DFT results

C21H15NS (P-1); r2SCAN+rVV10; heat of formation: 0.04 eV per atom
MgZnSe2 (Pnma); r2SCAN+rVV10; Zn 3d PDOS per atom integrated over occupied states: 10; VBM-referenced center of mass of the occupied Zn 3d partial DOS: -6.02 eV; Se 4p PDOS per atom integrated over occupied states: 5.3; VBM-referenced center of mass of the occupied Se 4p partial DOS: -1.80 eV
Zr4BS3 (Cmmm); DFT (r2SCAN); ⟨V_Bader⟩(Zr): 13.9 Å3; ⟨V_Bader⟩(B): 16.8 Å3; ⟨V_Bader⟩(S): 22.4 Å3
Ba2Pt4Zn3In (P-4m2); DFT (r2SCAN); In 5s PDOS per atom integrated over occupied states: 1.5; indium 5s band centre (filled states only, Fermi level at zero): -5.66 eV; In 5p PDOS per atom integrated over occupied states: 2.3; indium 5p band centre (filled states only, Fermi level at zero): -3.44 eV